Calculated properties

Formula, Case, Theory, Remark, Energy required to desorb the gaseous product [eV]
a-Si3N4 with 4.3 NH2/nm² and 4.3 NH/nm², "reaction N-H* + Mn(EtCp)2 → N-Mn(EtCp)* + EtCpH (Mn(EtCp)2 = bis(ethylcyclopentadienyl)manganese), slab cell with a surface area of 1.16 nm²", ωB97M-V//r2SCAN+rVV10, not checked against measurements; its edge-sharing tetrahedra may be unusually reactive; one patch of a glass that a learned potential made; the slab has a lower form, 0.87
"hydroxylated monoclinic ZrO2(-111), with 4.5 bridging OH per nm², carrying the product of O-H* + Mo(NMe2)4 → O-Mo(NMe2)3* + HNMe2", "reaction Mo(NMe2)3* + H2 → MoH(NMe2)2* + HNMe2 (with further changes of bonds), 1.33 nm² cell", ωB97M-V//r2SCAN+rVV10, not checked against measurements; a structure isn't fully relaxed; other bonds change too; the precursor's own reaction is doubtful, 0.89
amorphous SiO2 surface with an OH density of 4.1 nm⁻², "reaction O-H* + Mn(EtCp)2 → O-Mn(EtCp)* + EtCpH (Mn(EtCp)2 = bis(ethylcyclopentadienyl)manganese), slab cell with a surface area of 1.45 nm²", rev-vdW-DF2//r2SCAN+rVV10, not checked against measurements; one patch of a glass that a learned potential made; the slab has a lower form, 1.23
wurtzite CoO(0001) with 5.7 bridging OH per nm² (a model of native cobalt oxide), "reaction Mo(C6H6)2 → Mo(C6H6)* + C6H6, slab cell with a surface area of 1.40 nm²", optB88-vdW//r2SCAN+rVV10, not checked against measurements; this method nearly closes the oxide's gap, 0.06
unpassivated a-Al2O3 slab without adsorbates, "reaction Ru(PhEt)(Et-chd) → Ru(PhEt)* + Et-chd (Ru(PhEt)(Et-chd) = (1-ethyl-1,4-cyclohexadiene)(ethylbenzene)ruthenium), slab cell with a surface area of 1.11 nm²", rev-vdW-DF2//r2SCAN+rVV10, this method missed its lab check on desorption; one patch of a glass that a learned potential made, 0.86
"amorphous Ta2O5 with 4.7 OH per nm², carrying the product of O-H* + Ru(acac)3 → O-Ru(acac)2* + Hacac", "reaction Ru(acac)2* + H2 → RuH(acac)* + Hacac, 1.27 nm² cell", optB88-vdW//r2SCAN+rVV10, not checked against measurements; one patch of a glass that a learned potential made; the slab has a lower form, 0.73